compound	case	theory	remark	¹⁷O quadrupole coupling constant (C_Q) [MHz]
amorphous InGaZnO4 of low density (5.24 g/cm³)	O atom (bonded to 3 In and 1 Ga at 1.84 to 2.54 Å), defect-free, quenched sample 8	LAK on r²SCAN geometries	such values missed their lab check; a learned potential made the glass	-2.43